Ir2AlGa (P4/mmm) by PBEsol (remark: doubtful: the cell and its end members may not have kept one structure) -> IrGa–IrAl mixing energy (Pm-3m endmembers as reference) 9.470 meV atom⁻¹